DFT results

With r2SCAN+rVV10, we obtain for a Ta atom (in Br5Ta; bonded to 5 Br, and to O of the surface) of reacted TaBr5 (turned into Br5HOTa (with OH from the slab, with no bond to the surface)) on hydroxylated alpha-phase Al2O3 (0001) with 15.3 × 10¹⁴ bridging OH groups per cm² (θ = 0.73 nm⁻²) (remark: other products may be lower) a minimum bond distance r_min(Ta–Br) of 2.49 Å, a longest Ta–Br bond of 2.56 Å, a d(Ta–O_surf) of 1.95 Å and a height along the surface normal, measured from the adsorbate-free slab's topmost heavy atom of 3.0 Å.